Calculated properties

At the r²SCAN level, MgPt4P (P4/mmm, tetragonal) shows a shear modulus of 39 GPa and an E-modulus of 107 GPa. At the r²SCAN level, Na3Ti14N18 (C2/m, monoclinic) shows a shear modulus of 169 GPa and an E-modulus of 405 GPa. At the r²SCAN level, Ta3Ag2Au2 (I4/mmm) shows a shear modulus of 56.8 GPa and an E-modulus of 153 GPa. At the GGA-PBEsol level, Ti3C (P-3m1, trigonal) shows a shear modulus of 58 GPa and an E-modulus of 153 GPa. At the r²SCAN level, NdMo6As2S6 (R-3, rhombohedral) shows a shear modulus of 41 GPa and an E-modulus of 105 GPa. At the r²SCAN+rVV10 level, ZnSi2CN2 (P63mc, hexagonal) shows a shear modulus of 149 GPa and an E-modulus of 364 GPa. At the r²SCAN level, Cu6Al19S32 (Cm, monoclinic) shows a shear modulus of 29 GPa and an E-modulus of 74 GPa. According to r²SCAN, RaSnO3 (P63/mmc) has a shear modulus of 80 GPa and an E-modulus of 201 GPa. At the r²SCAN level, Ca4Ga2PaTaO12 (P-1, triclinic) shows a shear modulus of 76 GPa and an E-modulus of 198 GPa. At the r²SCAN+rVV10 level, RbLa4InTe4 (C2/m, monoclinic) shows a shear modulus of 20 GPa and an E-modulus of 52 GPa. According to r²SCAN+rVV10, Na2Ho2SnGe3Te8 (Pm) has a shear modulus of 20 GPa and an E-modulus of 48 GPa. At the r²SCAN+rVV10 level, La4Au2Bi (I-42d, tetragonal) shows a shear modulus of 13 GPa and an E-modulus of 36 GPa.